Calculated properties

## Mo₇V (No. 123)
HSE results
mean atomic volume: 15.1 Å3/atom

## InN₂Sc (No. 59), uniaxially strained by -2% along [001]
OFR2 results
mean atomic volume: 11.8 Å3/atom

## Al₂Ir (No. 71)
GGA-PBEsol results
vt (polycrystal): 3.508 km s⁻¹
Debye temperature from elastic wave velocities: 480.9 K

## Ga₂STe (No. 186), (0001) biaxial strain, ε = +0.8%
LDA results
E(ε) − E(0): 0.987 meV per atom
average in-plane stress (tensile positive): 0.829 GPa

## GaNiTa (No. 216), biaxially strained by +2% in the (001) plane, cell otherwise fixed
GGA-PBEsol results
E(ε) − E(0): 15.39 meV per atom
average in-plane stress (tensile positive): 7.703 GPa

## InK₃Nb₂O₈ (No. 164)
SCAN+rVV10 results
electron band mass: 0.94 mₑ

## P₄TaVW₂ (No. 187)
PET-OMat-S (machine-learned potential) results
polycrystalline shear modulus in the Voigt-Reuss-Hill approximation: 134.8 GPa
Hill-averaged Young's modulus: 331.0 GPa
elastic constant C11: 314.4 GPa
elastic constant C12: 107.4 GPa
elastic constant C13: 142.5 GPa
elastic constant C33: 447.2 GPa

## Cu₂InMg₃ (No. 123), biaxially strained by +1.5% in the (001) plane, cell otherwise fixed
MS0 results
electronic DOS in a window of about ±0.2 eV centered on the Fermi energy: 0.294 states/eV per atom

## wurtzite cadmium(II) selenide (No. 186)
vdW-DF results
theoretical lowest direct band-gap energy E_dir: 0.552 eV
experiment: band gap 1.7 eV (bulk)

## NiRu₂W (No. 123)
MACE-MPA-0 (machine-learned potential) results
E_f: -0.04 eV atom⁻¹

## In₂NSb (No. 156)
GAM results
remark: doubtful
electronic DOS in a window of about ±0.4 eV centered on the Fermi energy: 0.395 states/eV per atom

## KTlLi4Nb2S8 (Pm)
HSE results
theoretical band-gap energy: 3.42 eV